Calculated properties

compound & system & method & remark & result \\
\hline
OH-terminated amorphous InGaZnO$_4$ (6.9 OH nm⁻²) & band of the O-H stretch of hydrogen-bonded OH bonded to In and Zn (one mode per cell) at the reacting site before the step O-H* + AlMe3 → O-AlMe2* + CH4, slab model with a cell area of 1.2 nm² & GGA-PBEsol & not checked against measurements; one small patch, and a learned potential made the glass & I$_{IR}$ per cell (E ⊥ surface) 7.7 km/mol \\
OH-terminated amorphous SiO$_2$ (4.1 OH nm⁻²) & band of the twist of CH2 bonded to two C (one mode per cell) at the reacting site after the step O-H* + O-Si(nPr)Cl2* → (O)2Si(nPr)Cl* + HCl (earlier: Si(nPr)Cl3 binds at O-H and loses Cl as HCl), slab model with a cell area of 1.5 nm² & GGA-PBEsol & not checked against measurements; one small patch, and a learned potential made the glass; the product may have lower forms; rough, from few k-points & in-plane IR intensity per cell (x + y) 0.5 km/mol \\